- RuIr [Pmma, no. 51]: BEEF-vdW density of states within about 0.2 eV of the Fermi energy 0.997 states/eV per atom, average band velocity magnitude at EF 4.760 10⁵ m/s
- ScIr₂Ga [Fm-3m, no. 225], under biaxial strain of +2% in the (110) plane, other dimensions fixed: WC density of states within about 0.2 eV of the Fermi energy 0.143 states/eV per atom